| formula | system | method | remark | transition level below conduction band (+1/0) [eV] | transition level below conduction band (0/-1) [eV] | transition level above valence band (+1/0) [eV] | transition level above valence band (0/-1) [eV] |
|---|---|---|---|---|---|---|---|
| N on O's site in amorphous InGaZnO4 (cooled at 3 K/ps) | at an O site originally bonded to Ga at 1.82 Å, Zn at 1.91 Å, In at 2.07 Å | DD-PBE0 | a learned potential made the glass; not checked against measurements, and a related check on crystals missed; a single hole may be bound too weakly; one site in one model | 1.40 | 0.66 | 2.11 | 2.85 |